Simulation summary

r2SCAN with spin–orbit coupling gives CsLi2Sb in Pmmn a r²SCAN energy gap with spin-orbit interaction of 1.24 eV.
r2SCAN with spin–orbit coupling gives C6H16Cl2GeN8 in C2/c a r²SCAN energy gap with spin-orbit interaction of 3.42 eV.
r2SCAN with spin–orbit coupling predicts that C11H12N4 in P-1 has a r²SCAN energy gap with spin-orbit interaction of 2.22 eV.
r2SCAN with spin–orbit coupling predicts that RbK2GaI4 in P2/m has a r²SCAN energy gap with spin-orbit interaction of 3.42 eV.